DFT results

a-InGaZnO₄ (low density, 5.53 g/cc), O atom (bonded to 3 In and 1 Ga at 1.89 to 2.26 Å), defect-free, quenched sample 3 by r2SCAN with semicore states (remark: such values missed their lab check; a learned potential made the glass) → ¹⁷O quadrupole coupling constant (C_Q) 2.14 MHz